LAK on r2SCAN geometries run on amorphous InGaZnO4 (cooled at 270 K/ps), Zn atom (bonded to 4 O; to 3 O without the defect; 3.89 Å from the defect) at interstitial H (charge -1; as H on metal; nearest metals Ga at 1.6 Å, Ga at 2.0 Å, In at 2.6 Å, Zn at 3.5 Å and Zn at 3.5 Å) (remark: such values missed their lab check; a learned potential made the glass; usually not the lowest form at this charge; the sign means little, as η is near 1) finished: quadrupole coupling C_Q of ⁶⁷Zn = 30.2 MHz
r2SCAN-D4//ωB97X-D3(BJ) run on gas-phase reaction between TiF₄ and SiH₃ yielding TiF₃ and SiH₃F by abstraction (remark: the same calculation in ωB97M-V missed its lab check on transition metals' reaction enthalpies) finished: reaction enthalpy at 298 K = -30.7 kJ/mol
scalar-relativistic r2SCAN run on isolated neutral Br–Kr diatomic system, best candidate found for the electronic ground state finished: highest occupied orbital energy (0.7 Å apart) = -3.43 eV, highest occupied orbital energy (0.8 Å apart) = -2.75 eV, highest occupied orbital energy (0.9 Å apart) = -2.13 eV, highest occupied orbital energy (1 Å apart) = -1.57 eV, highest occupied orbital energy (1.1 Å apart) = -2.32 eV, highest occupied orbital energy (1.2 Å apart) = -2.25 eV
r2SCAN meta-GGA run on Si replacing Sc at the Σ11(113)[1-10] symmetric tilt GB of L1_2-Al₃Sc, Sc-site substitution, d = 2.6 Å from the GB plane, GB area per solute 1.11 nm² (remark: not checked against measurements) finished: segregation energy from a substitutional site in bulk Al3Sc (negative if bound) = -0.36 eV
PBE0-D3(BJ)/SMD//B3LYP-D4 run on aqueous reaction CH3C(O)OOH + H14Si9 (SMILES [SiH2]1[SiH]2[SiH2][SiH]3[SiH2][SiH]1[SiH2][SiH]3[SiH2]2) → CH3COOH + H14OSi9 (SMILES O[Si]12[SiH2][SiH]3[SiH2][SiH]([SiH2][SiH]1[SiH2]3)[SiH2]2), 1 M in pure H2O, no dissociation, no explicit solvent waters (remark: checked against only a few measurements) finished: Gibbs energy of reaction at 25 °C = -390.0 kJ/mol
B2GP-PLYP-D3(BJ)//ωB97X-D3(BJ) run on gas-phase electron-impact dissociative ionization Mg(NH₂)₂ + e⁻ → NH₂⁺ + Mg(NH₂) + 2e⁻ (remark: not checked against measurements) finished: thermochemical threshold energy at 0 K = 14.63 eV
r2SCAN meta-GGA run on Si-I, defect pair of substitutional gold and substitutional carbon, charge +1, Cs but nearly C3v symmetry, local vibrational mode: the 2nd highest of 2 finished: share of the mode's kinetic energy (on the defect's C) = 0.78, share of the mode's kinetic energy (on a Si 1.96 Å from the defect's C, the higher in share of 2 such) = 0.10, share of the mode's kinetic energy (on a Si 1.96 Å from the defect's C, the lower in share of 2 such) = 0.10, angle of the motion from a ⟨110⟩ direction (for the defect's C) = 0 degrees
ωB97M-V//ωB97X-D3(BJ) run on gaseous SiCpCl, name: chloro(cyclopentadienyl)silicon (remark: not checked against measurements) finished: vertical ionization energy = 9.03 eV, adiabatic ionization energy = 8.10 eV, adiabatic electron affinity (the anion is rearranged) = 0.40 eV, anion vertical detachment energy (the anion is rearranged) = 1.18 eV
RPBE on r2SCAN+rVV10 geometries run on one Zr atom on unsupported monolayer h-BN with a four-atom pore (one B and its three neighbours missing) (remark: the same calculation in r2SCAN+rVV10 missed its lab check) finished: binding energy (at its deepest site, against the free atom, positive if bound) = 3.38 eV, energy relative to an adatom on the pristine sheet (at its deepest site) = -2.91 eV
PBEsol on r2SCAN geometries run on HfN (Fm-3m), vacancy-assisted aluminum migration, at a Hf lattice site with a paired Hf vacancy, rich limits bounded by the pure elements or by spontaneously forming vacancies, no competing compounds included (remark: the same calculation in r2SCAN missed its lab check; diffusion in real samples may be far faster) finished: activation energy of diffusion with equilibrium vacancies (Hf-rich) = 6.11 eV, activation energy of diffusion with equilibrium vacancies (N-rich) = 4.21 eV
r2SCAN+rVV10 run on clean Ir(111), reaction AlCl3 → AlCl2* + Cl* (dissociative adsorption), 1.02 nm² slab cell finished: zero-point correction to the activation barrier (from the adsorbed state) = -0.02 eV, zero-point correction to the transition-state energy (relative to the separated reactants) = 0.00 eV, zero-point correction to the adsorption energy before reaction = 0.02 eV, zero-point correction to the reaction energy (from the separated reactants to the product) = 0.01 eV
RPBE//r2SCAN+rVV10 run on otherwise bare AlN(10-10), reaction NH2* → NH* + H* (decomposition of an adsorbed fragment; the group's H moves to a surface N atom that is three or more bonds from its site, and its N atom bonds to a surface Al atom that is two bonds from its site) at two bonded surface atoms (Al-NH2 and N-H), 1.23 nm² slab cell (remark: not checked against measurements; the initial surface has a lower form) finished: reaction energy = 0.45 eV
LAK with a full core hole on r2SCAN geometries run on amorphous In-Zn oxide (In:Zn = 1:3), O atom (neighbours Zn at 1.90 Å (which has 4 O), In at 2.12 Å (5 O), Zn at 2.17 Å (5 O), In at 2.18 Å (6 O)), defect-free, quenched sample 3, 1 eV broadening, energy scale calibrated to ZnO's measured peak (remark: such values missed their lab check; a learned potential made the glass) finished: onset of the O K-edge absorption (where the cross-section reaches 0.25 Mb) = 531.81 eV, centroid of the O K-edge absorption (over 528 to 548 eV) = 538.47 eV, peak energy of the O K-edge absorption (1st of 3 peaks) = 534.1 eV, peak energy of the O K-edge absorption (2nd of 3 peaks) = 537.8 eV, peak energy of the O K-edge absorption (3rd of 3 peaks) = 541.9 eV
DFT (PBEsol) run on HfO₂:Er (Pca2₁, 6.25% cation-site substitution, 1.56% of O sites vacant for charge balance), (111) thin film under +2% biaxial strain, one quasirandom Hf₃₀Er₂O₆₃ supercell (remark: not checked against measurements) finished: lattice constant a = 5.281 Å, lattice constant b = 5.075 Å, lattice constant c = 5.103 Å
ωB97M-V//ωB97X-D3(BJ) run on gaseous SnH(NH2), name: amidohydridotin finished: change in the cation's energy on relaxing from the neutral's geometry = -0.29 eV, change in the anion's energy on relaxing from the neutral's geometry = -0.17 eV
transition-state theory on HSE06-D3(BJ)//r2SCAN+rVV10 run on OH-terminated amorphous Al₂O₃ (7.2 OH nm⁻²), reaction O-H* + WCl5 → O-WCl4* + HCl, 1.11 nm² supercell, gas pressure 10 Pa (remark: r2SCAN+rVV10 missed its lab check on sticking probabilities; a lower path may exist; includes a surface proton's move; one patch of a glass that a learned potential made; the adsorbed molecule has a nearly broken bond; the slab has a lower form; with estimated vibrations) finished: Arrhenius activation energy of the reaction from the adsorbed state (250 °C) = 0.90 eV, log10 of the rate constant of the reaction from the adsorbed state in s⁻¹ (250 °C) = 5.0